* Ge5Te6 (C2/m), (110) surface, 5.8 Å film: r2SCAN (remark: doubtful: the cells may differ in a second way, such as a distortion that only some of them made, so their differences needn't come from the stated change) calculated band gap 0.00 eV
* BaYCuS3 (Cmcm), Ag_Cu center, 1 in 6: r2SCAN+rVV10 calculated widest gap near the Fermi level 1.427 eV, calculated gap between filled and empty levels 1.427 eV
* BaAgSi (P213), Ca_Ba center, 1 in 8: OFR2 density of states within about 0.4 eV of the Fermi level 0.510 states/eV per atom
* Rb2TcBr2I4 (C2/m): PBEsol density of states within about 0.2 eV of the Fermi level 1.209 states/eV per atom